Simulation summary

At the r²SCAN+rVV10 level, VRb$_3$TeSe$_3$ (space group R3m) shows an electron DOS effective mass of 2.5 m0, a CB effective density of states at 300 K of 1e+20 cm⁻³, an energy offset of the second conduction band from the first of 0.00 eV, a valence-band hole effective mass of 2.1 m0, a density of states effective mass of holes of 2.2 m0 and a 300 K effective density of valence-band states N$_V$ of 8.1e+19 cm⁻³.
At the DFT (r2SCAN) level, PuRb$_3$Cs$_2$O$_6$ (space group C2/m) shows an electron DOS effective mass of 11 m0, a CB effective density of states at 300 K of 9e+20 cm⁻³, a ΔE to next CB (same spin) of 0.00 eV, an energy separation to the opposite-spin conduction band minimum of 0.18 eV, a valence-band hole effective mass of 3.8 m0 and a density of states effective mass of holes of 5.1 m0.
At the DFT (r2SCAN) level, SrBaO$_2$ (space group P4/mmm) shows an electron DOS effective mass of 0.90 m0, a CB effective density of states at 300 K of 2.2e+19 cm⁻³, an energy offset of the second conduction band from the first of 0.00 eV, a valence-band hole effective mass of 0.98 m0, a density of states effective mass of holes of 3.5 m0 and a 300 K effective density of valence-band states N$_V$ of 1.6e+20 cm⁻³.
At the r²SCAN+U level, MnCaO$_2$Cl (space group C2/m) shows an electron DOS effective mass of 2.4 m0, a CB effective density of states at 300 K of 9.1e+19 cm⁻³, a ΔE to next CB (same spin) of 2.25 eV, a valence-band hole effective mass of 6.2 m0, a density of states effective mass of holes of 16 m0 and a 300 K effective density of valence-band states N$_V$ of 1.7e+21 cm⁻³.
According to r²SCAN+U+rVV10, Fe2O(CO3)2 (space group C2/c) has an electron DOS effective mass of 22 m0, a CB effective density of states at 300 K of 2.6e+21 cm⁻³, a ΔE to next CB (same spin) of 0.00 eV, a valence-band hole effective mass of 6.6 m0, a density of states effective mass of holes of 13 m0 and a 300 K effective density of valence-band states N$_V$ of 1.2e+21 cm⁻³.
According to r²SCAN+rVV10, Na4EuSi2Se6 (space group C2) has an electron DOS effective mass of 0.91 m0, a CB effective density of states at 300 K of 2.2e+19 cm⁻³, a ΔE to next CB (same spin) of 0.30 eV, an energy separation to the opposite-spin conduction band minimum of 0.22 eV, a density of states effective mass of holes of 32 m0 and a 300 K effective density of valence-band states N$_V$ of 4.6e+21 cm⁻³.
At the r²SCAN+U level, WSb$_3$P$_6$O$_{24}$ (space group R3) shows an electron DOS effective mass of 1.4 m0, a CB effective density of states at 300 K of 4.2e+19 cm⁻³, a ΔE to next CB (same spin) of 0.53 eV, an energy separation to the opposite-spin conduction band minimum of 0.53 eV, a valence-band hole effective mass of 10 m0 and a density of states effective mass of holes of 8.4 m0.
At the r²SCAN+rVV10 level, KZnRuCl6 (space group P312) shows an electron DOS effective mass of 9.5 m0, a CB effective density of states at 300 K of 7.3e+20 cm⁻³, a ΔE to next CB (same spin) of 0.00 eV, an energy separation to the opposite-spin conduction band minimum of 1.37 eV, a valence-band hole effective mass of 11 m0 and a density of states effective mass of holes of 6.9 m0.
At the r²SCAN+U level, CrCoCuO$_4$ (space group P4$_1$22) shows an electron DOS effective mass of 5.0 m0, a CB effective density of states at 300 K of 2.8e+20 cm⁻³, a ΔE to next CB (same spin) of 0.05 eV, an energy separation to the opposite-spin conduction band minimum of 1.90 eV, a valence-band hole effective mass of 5.2 m0 and a density of states effective mass of holes of 8.9 m0.
At the r²SCAN+rVV10 level, AgLi$_2$AsSe$_4$ (space group I$\bar{4}$) shows an electron DOS effective mass of 1.8 m0, a CB effective density of states at 300 K of 6e+19 cm⁻³, an energy offset of the second conduction band from the first of 2.05 eV, a valence-band hole effective mass of 1.3 m0, a density of states effective mass of holes of 3.3 m0 and a 300 K effective density of valence-band states N$_V$ of 1.5e+20 cm⁻³.
According to r²SCAN+rVV10, C4H5AgN4S2 (space group P-1) has an electron DOS effective mass of 5.2 m0, a CB effective density of states at 300 K of 3e+20 cm⁻³, an energy offset of the second conduction band from the first of 0.32 eV, a valence-band hole effective mass of 5.5 m0, a density of states effective mass of holes of 6.3 m0 and a 300 K effective density of valence-band states N$_V$ of 4e+20 cm⁻³.
At the r²SCAN+U+rVV10 level, CsYNiCl6 (space group P312) shows an electron DOS effective mass of 13 m0, a CB effective density of states at 300 K of 1.2e+21 cm⁻³, a ΔE to next CB (same spin) of 0.00 eV, an energy separation to the opposite-spin conduction band minimum of 1.60 eV, a valence-band hole effective mass of 8.5 m0 and a density of states effective mass of holes of 7.3 m0.
At the DFT (r2SCAN) level, TcAc$_6$O$_{12}$ (space group R$\bar{3}$) shows an electron DOS effective mass of 11 m0, a CB effective density of states at 300 K of 8.9e+20 cm⁻³, a ΔE to next CB (same spin) of 0.00 eV, an energy separation to the opposite-spin conduction band minimum of 0.40 eV, a valence-band hole effective mass of 4.8 m0 and a density of states effective mass of holes of 2.6 m0.
According to DFT (r2SCAN), RhAg$_4$F$_7$ (space group F$\bar{4}$3m) has an electron DOS effective mass of 1.4 m0, a CB effective density of states at 300 K of 4e+19 cm⁻³, an energy offset of the second conduction band from the first of 1.98 eV, a valence-band hole effective mass of 17 m0, a density of states effective mass of holes of 30 m0 and a 300 K effective density of valence-band states N$_V$ of 4.2e+21 cm⁻³.
At the DFT (r2SCAN) level, BaCu2(PO4)2 (space group P-1) shows an electron DOS effective mass of 19 m0, a CB effective density of states at 300 K of 2.1e+21 cm⁻³, a ΔE to next CB (same spin) of 0.00 eV, an energy separation to the opposite-spin conduction band minimum of 0.00 eV, a valence-band hole effective mass of 28 m0 and a density of states effective mass of holes of 8.5 m0.
At the r²SCAN+rVV10 level, AlCuI$_2$Cl$_2$ (space group C2) shows an electron DOS effective mass of 0.40 m0, a CB effective density of states at 300 K of 6.2e+18 cm⁻³, an energy offset of the second conduction band from the first of 0.63 eV, a valence-band hole effective mass of 3.0 m0, a density of states effective mass of holes of 8.4 m0 and a 300 K effective density of valence-band states N$_V$ of 6.1e+20 cm⁻³.
At the r²SCAN+U level, MnMg$_2$F$_6$ (space group P$\bar{3}$1m) shows an electron DOS effective mass of 0.55 m0, a CB effective density of states at 300 K of 1e+19 cm⁻³, a ΔE to next CB (same spin) of 1.05 eV and a separation of the two highest valence bands in the VBM spin channel of 0.00 eV.
At the r²SCAN+rVV10 level, KScBr4 (space group C2/c) shows an electron DOS effective mass of 6.7 m0, a CB effective density of states at 300 K of 4.4e+20 cm⁻³, an energy offset of the second conduction band from the first of 0.00 eV, a valence-band hole effective mass of 2.7 m0, a density of states effective mass of holes of 5.4 m0 and a 300 K effective density of valence-band states N$_V$ of 3.2e+20 cm⁻³.
At the r²SCAN+rVV10 level, skippenite (Bi$_2$TeSe$_2$) shows an electron DOS effective mass of 0.43 m0, a CB effective density of states at 300 K of 7.1e+18 cm⁻³, an energy offset of the second conduction band from the first of 0.48 eV, a valence-band hole effective mass of 0.57 m0, a density of states effective mass of holes of 0.93 m0 and a 300 K effective density of valence-band states N$_V$ of 2.3e+19 cm⁻³.
At the r²SCAN+rVV10 level, KSr2LaTe4 (space group P2/m) shows an electron DOS effective mass of 0.72 m0, a CB effective density of states at 300 K of 1.5e+19 cm⁻³, an energy offset of the second conduction band from the first of 1.03 eV, a valence-band hole effective mass of 0.83 m0, a density of states effective mass of holes of 1.1 m0 and a 300 K effective density of valence-band states N$_V$ of 3.1e+19 cm⁻³.
At the r²SCAN+rVV10 level, Hg$_3$MgSe$_4$ (space group P$\bar{4}$3m) shows an electron DOS effective mass of 0.040 m0, a CB effective density of states at 300 K of 2e+17 cm⁻³, an energy offset of the second conduction band from the first of 2.48 eV, a valence-band hole effective mass of 0.80 m0, a density of states effective mass of holes of 2.3 m0 and a 300 K effective density of valence-band states N$_V$ of 9e+19 cm⁻³.
At the DFT (r2SCAN) level, GdRb$_3$F$_6$ (space group C2) shows an electron DOS effective mass of 0.39 m0, a CB effective density of states at 300 K of 6.1e+18 cm⁻³, a ΔE to next CB (same spin) of 0.17 eV, an energy separation to the opposite-spin conduction band minimum of 0.05 eV, a valence-band hole effective mass of 29 m0 and a density of states effective mass of holes of 23 m0.
According to DFT (r2SCAN), SrTlF$_5$ (space group C2/c) has an electron DOS effective mass of 0.76 m0, a CB effective density of states at 300 K of 1.7e+19 cm⁻³, an energy offset of the second conduction band from the first of 1.46 eV, a valence-band hole effective mass of 1.8 m0, a density of states effective mass of holes of 6.3 m0 and a 300 K effective density of valence-band states N$_V$ of 4e+20 cm⁻³.
According to r²SCAN+rVV10, Cd(C$_4$H$_3$N$_2$Cl)$_2$(SCN)$_2$ (space group P$\bar{1}$) has an electron DOS effective mass of 3.9 m0, a CB effective density of states at 300 K of 1.9e+20 cm⁻³, an energy offset of the second conduction band from the first of 0.09 eV, a valence-band hole effective mass of 6.3 m0, a density of states effective mass of holes of 12 m0 and a 300 K effective density of valence-band states N$_V$ of 1e+21 cm⁻³.